| formula | space group | functional | smallest vertical quasi-particle gap at the G₀W₀ level with an r²SCAN reference [eV] | r2SCAN-based G0W0 direct–fundamental gap difference [eV] |
|---|---|---|---|---|
| Li2VO3(OH) | Pmn21 | G₀W₀@r2SCAN | 6.98 | 0.22 |